Calculated properties

## LaIBr2 in Cmc21, -1% uniaxial deformation along [100]
rVV10 results
lowest Γ-point phonon frequency excluding acoustic modes (imaginary reported as negative): 46.92 cm⁻¹

## LuScGa4S8 in C2/m
DFT (PBEsol) results
lowest Γ-point phonon frequency excluding acoustic modes (imaginary reported as negative): 46.06 cm⁻¹

## NaLuBi2O6 in R3
r2SCAN meta-GGA results
lowest Γ-point phonon frequency excluding acoustic modes (imaginary reported as negative): 106.7 cm⁻¹

## Ba2NH in P-3m1
r2SCAN meta-GGA results
lowest Γ-point phonon frequency excluding acoustic modes (imaginary reported as negative): 75.75 cm⁻¹

## Au5Ag in Cmmm, +1% [010] uniaxial strain, lateral dimensions fixed
PET-OMAD-S (machine-learned potential) results
lowest Γ-point phonon frequency excluding acoustic modes (imaginary reported as negative): 64.59 cm⁻¹

## Nb2Sn in Cmmm, at the lattice parameters of Hf2Sn
SevenNet-0 (machine-learned potential) results
lowest Γ-point phonon frequency excluding acoustic modes (imaginary reported as negative): 39.10 cm⁻¹

## Ba2CaZn3O3S3 in R3
r2SCAN meta-GGA results
lowest Γ-point phonon frequency excluding acoustic modes (imaginary reported as negative): 58.82 cm⁻¹
average high-frequency dielectric constant: 4.617
long-wavelength index of refraction (isotropic average): 2.149
birefringence n_∥ − n_⊥ relative to the optic axis: -0.210

## MgPb3S3Se in R3m
DFT (PBEsol) results
lowest Γ-point phonon frequency excluding acoustic modes (imaginary reported as negative): 40.76 cm⁻¹

## SrCa2Ga2As4 in C2/m
r2SCAN meta-GGA results
lowest Γ-point phonon frequency excluding acoustic modes (imaginary reported as negative): 76.70 cm⁻¹

## BiP3O4F4 in P1
rVV10 results
lowest Γ-point phonon frequency excluding acoustic modes (imaginary reported as negative): 50.39 cm⁻¹

## YFCl2 in P63/mmc, on the lattice of YFBr2
DFT-LDA results
lowest Γ-point phonon frequency excluding acoustic modes (imaginary reported as negative): -48.05 cm⁻¹

## ZnCN2 in I-42d, -0.5% uniaxial strain along [110]
DFT (PBEsol) results
lowest Γ-point phonon frequency excluding acoustic modes (imaginary reported as negative): 55.96 cm⁻¹
average high-frequency dielectric constant: 3.711
long-wavelength index of refraction (isotropic average): 1.926